Simulation summary

Formula & Symmetry & Theory & Result \\
\hline
NaLuO$_2$ & R-3m & an optimally tuned hybrid (PBE-based) & tuned share of exact exchange at short range 29.0 %; spread of the Wannier function that it's tuned on 1.14 Å² \\
Ba$_3$SrRe$_2$O$_9$ & P-3m1 & r2SCAN meta-GGA & volume 15 Å³ per atom \\
Gd$_4$Co$_3$Ga$_{16}$ & P4/mmm & r2SCAN meta-GGA & calculated band gap 0.0 eV \\
MgHgSe$_2$ & I-42d & DD-RSH-CAM with spin-orbit coupling & calculated band gap 2.1 eV \\